Calculated properties

Crystal, Symmetry, Case, Functional, Remark, Result, expt.
In3AlP4, R3m, -, MACE-MPA-0 (machine-learned potential), -, formation energy per atom -0.31 eV atom⁻¹, -
Rb₂Ge₂Cl₃I₃, "Pmmm, orthorhombic", -, rev-vdW-DF2, without LO-TO splitting, highest phonon wavenumber at q = 0 (without LO–TO splitting) 146 1/cm, -
Mg₃Cd₃SeTe₅, "P3m1, trigonal", +2.4% equibiaxial strain in (10-10), PET-MAD-S 1.6 (machine-learned potential), -, strain energy per atom 6.879 meV atom⁻¹; average in-plane stress (σ_xx + σ_yy)/2 (tensile > 0) 1.378 GPa, -
IrSTe, "Cm, monoclinic", -, PET-OMat-S (machine-learned potential), -, bulk modulus K 94 GPa, -
ScBiO3, I4/mcm, -, DFT-PBEsol, -, DOS within ~0.2 eV of E_F 0.543 states/eV per atom, -
GeSi3O8, C2/m, at 6 GPa, DFT-PBEsol, -, electron band mass 0.47 m_e, -
hcp Mg, "P6₃/mmc, hexagonal", -, DFT-r2SCAN, -, wavenumber of the lowest-lying optical phonon at the Brillouin zone centre (negative if imaginary) 134.1 1/cm, -
SnGeSi₄O₁₂, "C2, monoclinic", "-2.4% (001) biaxial strain, out-of-plane dimension fixed", HSE06@PBE, -, calculated band-gap energy 5.63 eV, -
ordered Ge₀.₁₂₅Si₀.₈₇₅C, "R3m, rhombohedral", -, r2SCAN+rVV10, -, electron band mass 0.50 m_e, -
cesium bismuth fluoride (CsBiF₄), "R-3m, rhombohedral", -, rev-vdW-DF2, -, hole effective mass (harmonic mean over directions) 2.033 m_e, -
vanadium rhenium sulfide (VReS₄), "P-6m2, hexagonal", at a pressure of 6 GPa, vdW-DF-C09, -, average volume per atom 15.1 A^3/atom, -
hafnium titanium chromium nitride (Hf₂TiCrN₄), "P2/m, monoclinic", -1.5% equibiaxial strain in (100), MACE-MPA-0 (machine-learned potential), -, average volume per atom 10.2 A^3/atom, -
strontium hafnium titanium oxide (Sr₂HfTiO₆), "P4/mbm, tetragonal", -, DFT-PBE, -, formation energy per atom -3.35 eV atom⁻¹, -
RuCuAl₂ intermetallic, "Cmme, orthorhombic", +1.2% uniaxial deformation along [100], DFT-PBEsol, -, average volume per atom 13.2 A^3/atom, -
indium gallium aluminum nitride (InGaAl₂N₄), "P3m1, trigonal", -, DFT (LDA), without LO-TO splitting, highest phonon wavenumber at q = 0 (without LO–TO splitting) 801 1/cm, -
NbWSSe3, P3m1, -, DFT-PBE, -, DOS within ~0.2 eV of E_F 0.451 states/eV per atom, -
body-centered cubic Ta, -, -, DFT-PBE, -, unit-cell parameter a 3.316 Å; mass density 16.49 g/cm^3; mean nearest-neighbor separation 2.871 Å, "a = 3.306 Å (bcc, 293 K), density = 16.69 g/cm³ (298 K)"
scandium cadmium indium oxide (ScCdInO₄), "R3m, rhombohedral", -, DFT (LDA), -, formation energy per atom -2.39 eV atom⁻¹, -
MgZn3O4, Cm, P3m1 order, PET-OMat-S (machine-learned potential), -, average volume per atom 12.4 A^3/atom, -
CdGeNBi, P3m1, -, DFT (LDA), -, DOS within ~0.2 eV of E_F 0.185 states/eV per atom; avg. Fermi velocity v_F 3.518 10⁵ m/s, -
Ga₂Al₂SbAs₃, "Fmm2, orthorhombic", shear strain of +5.4% between the [001] and [010] directions, HSE06@PBE, -, calculated direct band gap 1.150 eV, -
manganese cobalt germanide (MnCo₂Ge), "Fm-3m, cubic", at a pressure of 8 GPa, DFT-PBEsol, -, average volume per atom 10.9 A^3/atom, -
BaCd2P2, P-3m1, +1% biaxial strain in the (11-20) plane, DFT-r2SCAN, -, hole effective mass (harmonic mean over directions) 0.190 m_e, -
YCu₄Al₈ intermetallic, "I4/mmm, tetragonal", -, DFT-PBEsol, -, average volume per atom 14.9 A^3/atom, -